Calculated properties

α-Al2O3 (R-3c), Ca on Al's site next to Si on Al's site, charge +1, spin 1/2, about C1 symmetry, nucleus: Ca with 6 O at 2.06 to 2.36 Å, part of the defect, 4.07 Å from the atom with the most spin by r2SCAN on HSE06 geometries (remark: the isotropic part lacks core polarization) => isotropic ⁴³Ca hyperfine coupling a -10.2 MHz, axial ⁴³Ca hyperfine coupling b (A∥ = a + 2b) -3.73 MHz